First-principles data

compound & space group & system & theory & remark & result \\
\hline
IrTiSi$_2$ & P2$_1$/m, No. 11 & - & DFT-PBEsol & - & electronic density of states near the Fermi level (within about 0.2 eV) 0.536 states/eV per atom \\
GaFe$_2$N & P2$_1$, No. 4 & (100) surface, 12.2 Å thick film & DFT-PBE & doubtful & electronic density of states near the Fermi level (within about 0.2 eV) 0.668 states/eV per atom; spin polarization near E$_F$ -39.98 %; maximum site-projected spin moment 2.355 μ_B \\
LaSe (lanthanum monoselenide) & - & (001) surface slab, approx. thickness 9 Å, Mn instead of the outermost La & PW91 & - & electronic density of states near the Fermi level (within about 0.2 eV) 0.451 states/eV per atom; spin polarization near E$_F$ -69.46 %; maximum site-projected spin moment 4.347 μ_B \\
BiLi & P4/mmm, No. 123 & - & AM05 & - & electronic density of states near the Fermi level (within about 0.2 eV) 0.328 states/eV per atom; average band velocity magnitude at E$_F$ 13.66 10⁵ m/s \\
B19 Mg$_{0.5}$Cd$_{0.5}$ & - & (110) surface, 8.2 Å thick film & DFT-PBE & - & electronic density of states near the Fermi level (within about 0.2 eV) 0.380 states/eV per atom \\
CuSe2 & Pa-3 & (001) surface, 12.1 Å film & DFT-r2SCAN & - & electronic density of states near the Fermi level (within about 0.2 eV) 0.562 states/eV per atom \\
ordered FeS$_{0.5}$Se$_{0.5}$ & P2$_1$/m, No. 11 & two-dimensional structure, 1-layer-thick film & rVV10 & doubtful & electronic density of states near the Fermi level (within about 0.2 eV) 0.601 states/eV per atom \\
β-lithium aluminide & Fd$\bar{3}$m, No. 227 & - & DFT-PBEsol & - & electronic density of states near the Fermi level (within about 0.2 eV) 0.180 states/eV per atom; average band velocity magnitude at E$_F$ 5.529 10⁵ m/s \\
half-Heusler MnNiSb & - & (110) surface, 8.4 Å thick film & DFT-PBE & - & electronic density of states near the Fermi level (within about 0.2 eV) 0.335 states/eV per atom; spin polarization near E$_F$ 62.71 %; maximum site-projected spin moment 3.843 μ_B \\
α-CV$_2$ & - & (010) surface, 11.5 Å thick film & DFT-PBE & - & electronic density of states near the Fermi level (within about 0.2 eV) 0.834 states/eV per atom \\
C49-titanium disilicide & - & (001) surface, 5.4 Å thick film & DFT (LDA) & - & electronic density of states near the Fermi level (within about 0.2 eV) 0.524 states/eV per atom \\
Al$_2$CS & R3m, No. 160 & (11$\bar{2}$0) surface, 10.2 Å thick film & DFT-PBEsol & - & electronic density of states near the Fermi level (within about 0.2 eV) 0.251 states/eV per atom \\